DFT results

1. m-hafnia, Sr on the Hf site, spin-polarized, total moment 0 μB at charge state 0 and 1 μB at charge state -1, not the lowest-energy structure but a metastable one at charge state 0: HSE06 hybrid DFT (remark: one charge is never the lowest (negative U); the host also self-traps holes; from an extrapolated curve; such barriers missed their lab check, and real ones can be far lower) classical barrier to hole trapping by the defect in charge state -1, from configuration-coordinate curves 0.33 eV, Marcus barrier for valence-band hole capture by the -1 charge state 0.42 eV
2. AlH2(acac) adsorbed on Al-terminated θ-CuAl2(001), acac: acetylacetonate: detailed balance with unit sticking on r2SCAN+rVV10//rev-vdW-DF2 (remark: the same calculation in rev-vdW-DF2 missed its lab check on binding energies; the surface itself rearranges) desorption rate constant at 200 °C, log10(k/s⁻¹) -6.5, desorption rate constant at 300 °C, log10(k/s⁻¹) -1.9, desorption rate constant at 400 °C, log10(k/s⁻¹) 1.3
3. ZrAl (No. 63), Zr-on-Al antisite defect: r2SCAN meta-GGA ΔV_rel, 96-site supercell 7.9 Å3
4. non-crystalline In–Ga–Zn oxide with [In]:[Ga]:[Zn] = 1:1:4, Zn atom (bonded to 5 O; 3.94 Å from the defect) at interstitial H (charge -1; as a hydroxyl; nearest metals Zn at 2.2 Å, Zn at 2.4 Å, Zn at 2.4 Å, Ga at 2.6 Å and In at 2.9 Å): r2SCAN meta-GGA (remark: such values missed their lab check; a learned potential made the glass; it may ionize in a larger cell; metals trap two of the electrons, and in HSE06 such forms are almost never as stable as charge +1) nuclear quadrupole coupling constant C_Q of ⁶⁷Zn -26.3 MHz, quadrupole asymmetry parameter η 0.68
5. V–Os pair (neutral atoms, isolated), state: lowest found, energy reference: free atoms: scalar-relativistic MP2 (remark: not checked against measurements) interaction energy at a separation of 0.8 Å 374.6 eV, interaction energy at a separation of 0.9 Å 213.1 eV
6. non-crystalline In–Ga–Zn oxide with [In]:[Ga]:[Zn] = 2:1:3, O atom (neighbours Ga at 1.87 Å (which has 4 O), Zn at 1.91 Å (5 O), Zn at 2.15 Å (3 O), In at 2.37 Å (5 O); 3.12 Å from the defect) at an O vacancy holding one H (charge -1; as H on metal; the missing O was bonded to 2 In, 1 Ga and 1 Zn; nearest metals In at 2.1 Å, Zn at 2.1 Å, Ga at 2.1 Å, In at 2.2 Å and Zn at 3.3 Å): HSE06 ΔSCF on r2SCAN geometries (remark: not checked against measurements; a learned potential made the glass; metals trap two of the electrons, and in HSE06 such forms are almost never as stable as charge +1; includes a lasting rearrangement of the glass; without the cell's charged background, about 0.2 eV higher per unit of positive charge) core-electron binding energy shift ΔCEBE of O 1s from the O mean in the defect-free film 0.28 eV
7. α-aluminum oxide (No. 167), H–C defect pair (H_i–C_Al), q = +2, point group C1: RPBE at r2SCAN's lattice (remark: may depend on the cell's size and k-points) H–O bond length at the defect 1.023 angstrom, d(H···O) from the defect H to the closest acceptor it faces 1.586 angstrom, average distance between the defect C atom and 3 neighboring O atoms 1.296 angstrom
8. ZrSiO4 (I41/amd), vacancy of Zr, in its lowest form at each charge: r2SCAN meta-GGA (remark: not checked against measurements) relaxation volume of the defect with charge -2, electron chemical potential at the VBM 6.8 Å3, relaxation volume in charge state -2 with the Fermi level at the conduction band minimum -2.0 Å3, slope of defect formation energy vs. (001) biaxial tensile strain, charge state -2, Fermi level at VBM -63 meV/%, lowest slope of formation energy vs. tensile strain among defect orientations, uniaxial stress along [100], charge -2, Fermi level at the valence band maximum -91 meV/%, max ∂E_form/∂ε for [100] uniaxial stress, tension positive, maximum taken over orientations, charge state q = -2, εF = VBM 31 meV/%
9. Al at the Σ9 (221)[1-10] symmetric tilt grain boundary in fcc Rh, boundary loaded with 1.15 solute atoms per nm²: RPBE (remark: the same calculation in r2SCAN missed its lab check) segregation energy at the most favorable segregation site, referenced to the lowest-energy bulk Rh site (negative means segregation is favorable) -0.08 eV
10. quartz (silicon dioxide) (No. 154), Ge on the Si site, in the q = 0 charge state: r2SCAN meta-GGA O Bader charge (mean of 4 atoms, 1.7 Å from defect centre) -1.46 e, Si Bader charge (mean of 4 atoms, 3.1 Å from defect centre) 3.25 e, O Bader charge (mean of 4 atoms, 3.5 Å from defect centre) -1.63 e, O Bader charge (mean of 2 atoms, 3.6 Å from defect centre) -1.63 e, Bader partial charge q on one oxygen atom lying 4.0 Å from the defect center -1.63 e, Bader partial charge q on one silicon atom lying 4.9 Å from the defect center 3.26 e
11. reaction [Cu(NH3)3(H2O)2]²⁺ + NH3 ⇌ [Cu(NH3)4(H2O)2]²⁺ in aqueous solution: r2SCAN-D4/SMD//B3LYP-D4 with no outer waters (remark: the same calculation in ωB97M-V/SMD missed its lab check; the method's mean absolute error on like measurements is 8.8 log units) log₁₀ K_bind (25 °C) 4.9
12. CO2⁻ + H dissociation channel of electron attachment to an isolated O2CH molecule, parent molecule: the neutral radical of the formato ligand: CCSD(T)//ωB97X-D3(BJ) (remark: not checked against measurements) reaction threshold energy from thermochemistry at 0 K -0.09 eV
13. interstitial O in amorphous InGaZnO4 (cooled at 270 K/ps), at a site where it rests at charge 0 as a peroxide ion, with O bonded to Zn at 2.02 Å, Ga at 2.06 Å, and O bonded to Ga at 1.98 Å, Zn at 2.03 Å, Fermi level at the conduction band minimum, against ½O2: HSE06 (relaxed in HSE06) (remark: a learned potential made the glass; not checked against measurements, and a related check on crystals missed; one site in one model; includes a lasting rearrangement of the glass) E_form, charge state 0 0.52 eV, E_form, charge state -1 -0.59 eV, E_form, charge state -2 -1.97 eV
14. gas-phase reaction Hf(NHMe)(OMe)3 → HfH(OMe)3 + HN=CH2: PBE0-D3(BJ) (remark: not checked against measurements) ΔH_rxn at 298 K 205.2 kJ/mol, reaction entropy ΔSr (298 K, 1 bar) 145 J/(mol K)
15. single Ir atom on free-standing monolayer 1H-WS2 with a V_WS6 vacancy complex (one W and its six S neighbours missing): r2SCAN+rVV10 (remark: this method missed its lab check; the empty opening is metastable) binding strength at the deepest site, measured from the isolated atom (positive if bound) 8.94 eV, lowest-energy-site energy with respect to bulk iridium -1.35 eV, relative energy of the deepest site (zero: adatom on pristine sheet) -6.13 eV
16. N(CH3)2 transfer from Al(N(CH3)2)3Cl* to the Al/Rh-terminated RhAl(110) surface to give Al(N(CH3)2)2Cl* and N(CH3)2*: RPBE//rev-vdW-DF2 (remark: this method puts whole depositions too far uphill) reaction energy at infinite separation of the adsorbed species -0.80 eV
17. bare Ru(0001), reaction Ti(NMe2)4 → Ti(NMe2)3* + NMe2* (Ti(NMe2)4 = tetrakis(dimethylamido)titanium) at a full inhibitor layer of acetylacetone (enol) (bound by Hacac → C5H7O2* + ½ H2; 2.5 per nm²), less one molecule per cell,, 1.57 nm² cell: optB88-vdW//r2SCAN+rVV10 (remark: not checked against measurements; a product has no bond to the surface, and might desorb; the inhibitors move aside, over an unknown barrier) reaction energy to the adsorbed products, relative to the separated reactants 0.37 eV
18. clean anatase TiO2(101), etch step *TiCl3 + HCl(g) → *TiCl3-Cl + H (on 1 O) (HCl splitting its H-Cl bond; once the site has reacted with 3 HCl), A = 1.16 nm² per surface cell: r2SCAN+rVV10 (remark: the saddle covers only a later part of the step; the saddle may be that of another motion) net Bader charge on the reacting O atom at the saddle point -1.17 e, net Bader charge on the reacting Ti atom at the saddle point 2.23 e, net Bader charge on the reacting Cl atom at the saddle point -0.33 e, net Bader charge on the reacting H atom at the saddle point 0.34 e
19. amorphous Ta2O5 with 4.7 OH per nm², reaction O-H* + Ru(EtCp)(dmpd) → O-Ru(dmpd)* + EtCpH (Ru(EtCp)(dmpd) = (2,4-dimethylpentadienyl)(ethylcyclopentadienyl)ruthenium), 1.27 nm² cell, gas at 10 Pa: transition-state theory on r2SCAN+rVV10 (remark: this method missed its lab check on sticking probabilities; one patch of a glass that a learned potential made; the product can fall back, so it assumes a further step that takes 1 s; the saddle may be that of another motion; the slab has a lower form; with estimated vibrations) log10 of the net rate per site in s⁻¹ at 150 °C, ignoring competing reactions -6.3, log10 of the net rate per site in s⁻¹ at 250 °C, ignoring competing reactions -6.6, log10 of the net rate per site in s⁻¹ at 350 °C, ignoring competing reactions -7.7, log10 of the net rate per site in s⁻¹ at 450 °C, ignoring competing reactions -8.2
20. fcc gold, substitutional Sc: RPBE (remark: the same calculation in PBEsol missed its lab check) isotropic elastic dipole (positive for lattice expansion) 1.3 eV
21. dissociative electron attachment to gas-phase WF5Cl yielding F⁻ and WF4Cl: CCSD(T)//ωB97X-D3(BJ) (remark: not checked against measurements; some of this molecule's thresholds have a large triples correction) reaction threshold energy from thermochemistry at 0 K 1.28 eV
22. Al–P pair (neutral atoms, isolated), lowest-lying state found, taken as positive with the positive pole at P: scalar-relativistic r2SCAN electric dipole moment μ(r = 0.125 Å) 1.30 D, electric dipole moment μ(r = 0.15 Å) 1.33 D, electric dipole moment μ(r = 0.2 Å) 1.43 D, electric dipole moment μ(r = 0.25 Å) 1.47 D, electric dipole moment μ(r = 0.3 Å) 1.22 D, electric dipole moment μ(r = 0.35 Å) -0.40 D
23. clean W(110), reaction Hf(NMe2)4 → Hf(NMe2)3* + NMe2* (Hf(NMe2)4 = tetrakis(dimethylamido)hafnium) at a full inhibitor layer of benzenethiol (bound by PhSH → C6H5* + S* + ½ H2; 2.0 per nm²), surface cell area 1.48 nm², p = 10 Pa: transition-state theory on optB88-vdW//r2SCAN+rVV10 (remark: not checked against measurements; the inhibitors move aside, over an unknown barrier; with estimated vibrations) log10 k_fwd (k_fwd in s⁻¹, adsorbed reactant) at 250 °C -5.3
24. Ruddlesden-Popper Sr3Ti2O7 supercell (2 f.u.) containing 2 La on the Sr sublattice and 2 Sc on the Ti sublattice, lowest arrangement found, stress-free, space group P-1, the ideal Ruddlesden-Popper cell's axes a ≤ b: DFT-LDA (remark: not checked against measurements) a-axis length 3.929 angstrom, cell parameter along the b axis 3.955 angstrom, unit-cell dimension c 20.040 angstrom, cell volume divided by the number of formula units 155.72 Å3, average bond angle at anions shared by neighboring octahedra 167.1 °, largest absolute difference between a cell angle and 90° 0.3 °